Calculated properties

According to r2SCAN ΔSCF on r2SCAN+rVV10 geometries, a P atom (in Cl2P; bonded to 2 Cl, and to O of the surface) of reacted PCl3 (split into Cl2P (on Hf and O) and Cl (on Hf)) on bare m-HfO2(-111) surface (coverage 0.76 per nm²) (remark: its lab check passed, but had no case like this; other products may be lower) has a binding energy E_b of the phosphorus 2p3/2 level with respect to the vacuum level of the surface without adsorbates (calibrated to one measured line) of 138.58 eV.